First-principles data

tetragonal Pt8Al in I4/mmm, no. 139, (301) surface by the study of adsorption in BEEF-vdW (on RPBE's structures) → BEEF-vdW ensemble spread of the H* binding energy 0.08 eV, BEEF-vdW ensemble spread of the S* binding energy 0.24 eV, BEEF-vdW ensemble uncertainty in the adsorption energy difference between H and S 0.25 eV